Simulation summary

1L WSSe (Se side down)/Al(111) interface by r2SCAN+rVV10 => unrelaxed work of adhesion 0.366 J/m², interface distance d 3.46 Å, WF of the contact 4.18 eV, vacuum level (VL) shift due to the added sheet 0.714 eV